Q: What does RPBE//rev-vdW-DF2 give for the step in which adsorbed CH3C(C)C(C)CH2 and adsorbed O react to give adsorbed CH2C(C)C(C)CH2 and adsorbed OH on Ru(10-15)?
A: The activation energy relative to the separately adsorbed reactants is 1.81 eV.

Q: What does r2SCAN+rVV10//rev-vdW-DF2 give for the step in which adsorbed MoOCl4 and adsorbed B react to give adsorbed MoOCl3 and adsorbed BCl on Mo(110) (remark: the same calculation in rev-vdW-DF2 missed its lab check; the barrier may be far too high, as the path may not begin at the reactant's lowest pose)?
A: The activation energy relative to the separately adsorbed reactants is 0.92 eV.

Q: What does optB88-vdW//rev-vdW-DF2 give for the reaction RhCp(CO)2* + O* → Rh(CO)2* + cyclo[CH(O)CHCHCHCH]* on Rh(111) precovered with 10.2 O per nm² (1.57 nm² cell) (remark: the same calculation in rev-vdW-DF2 missed its lab check on clean surfaces' barriers; the barrier may be far too high, as the path may not begin at the reactant's lowest pose; the layer rearranges into a higher form than its reference, and a lower one may exist; the barrier may be too low, as DFT didn't follow the whole path; only an estimate, as no saddle converged)?
A: The activation energy relative to the separately adsorbed reactants is 2.91 eV.

Task: estimate the RPBE//rev-vdW-DF2 result for the PtCl2(a) + H(a) → PtCl(a) + HCl(a) step at the silicon-terminated (011) plane of PtSi (indexed with b < a < c) (remark: the saddle is only one stage's, and another may be higher; DFT didn't follow the whole path).
Answer: activation energy relative to the separately adsorbed reactants 1.58 eV

Task: estimate the RPBE//rev-vdW-DF2 result for the step in which adsorbed CCHCH2CCCH2CH2CHO and adsorbed O react to give adsorbed CCHCH2CCCH2CH2CO and adsorbed OH on Ir(211).
Answer: activation energy relative to the separately adsorbed reactants 1.58 eV

Task: estimate the optB88-vdW//rev-vdW-DF2 result for the reaction Hf(Cp)* + H* → Hf* + CpH* on Si-terminated HfSi(210) (axes b < c < a) (remark: the same calculation in rev-vdW-DF2 missed its lab check; only an estimate, as no saddle converged).
Answer: activation energy relative to the separately adsorbed reactants 2.82 eV

Task: estimate the r2SCAN+rVV10//rev-vdW-DF2 result for SiI_ads + H_ads -> HI_ads + Si_ads on NiSi(111) (mixed Ni/Si-terminated) (remark: the same calculation in rev-vdW-DF2 missed its lab check).
Answer: activation energy relative to the separately adsorbed reactants 1.87 eV

Task: estimate the rev-vdW-DF2 result for the reaction W(Cp)* + O* → W* + cyclo[CH(O)CHCHCHCH]* on W(110) (remark: this method missed its lab check; the saddle is only one stage's, and another may be higher; the barrier may be too low, as DFT didn't follow the whole path; DFT didn't follow the whole path).
Answer: activation energy relative to the separately adsorbed reactants 2.21 eV

Q: What does rev-vdW-DF2 give for *Al(CH3CH(CH2)CH3)3F + *TiF3 → *Al(CH3CH(CH2)CH3)2F + *Ti(CH3CH(CH2)CH3)F3 over Al3Ti(110) (Al-terminated) (remark: this method missed its lab check; the barrier may be too low, as DFT didn't follow the whole path)?
A: The activation energy relative to the separately adsorbed reactants is 0.40 eV.

Q: What does rev-vdW-DF2 give for the step in which adsorbed CH2CHCH2 and adsorbed O react to give adsorbed CH2CHCH and adsorbed OH on Ni(111) (remark: this method missed its lab check)?
A: The activation energy relative to the separately adsorbed reactants is 1.23 eV.

Task: estimate the optB88-vdW//rev-vdW-DF2 result for H2_ads + Cl_ads → HCl_ads + H_ads on nickel-terminated δ-Ni2Si(100) (lattice constants b < a < c) (remark: the same calculation in rev-vdW-DF2 missed its lab check; only an estimate, as no saddle converged).
Answer: activation energy relative to the separately adsorbed reactants 1.16 eV

Task: estimate the rev-vdW-DF2 result for the reaction Ti(CH3)2* + H* → Ti(CH3)* + CH4* on N/Ti-terminated TiN(100) (remark: this method missed its lab check; a lower minimum lies just before the saddle; only an estimate, as no saddle converged).
Answer: activation energy relative to the separately adsorbed reactants 0.46 eV

Q: What does r2SCAN+rVV10//rev-vdW-DF2 give for H* + Ta(CH3)Br4* → CH4* + TaBr4* on Al-terminated Al3Ta(110) (remark: the same calculation in rev-vdW-DF2 missed its lab check; a lower minimum lies just before the saddle)?
A: The activation energy relative to the separately adsorbed reactants is 0.60 eV.

Q: What does RPBE//rev-vdW-DF2 give for the reaction MoO2Cl2* + SiCl3* → MoO2Cl* + SiCl4* on Si-terminated hexagonal MoSi2(10-11) (remark: the surface itself rearranges; close to its periodic image, so may depend on the cell's size; only an estimate, as no saddle converged; further bonds break past the saddle)?
A: The activation energy relative to the separately adsorbed reactants is 1.13 eV.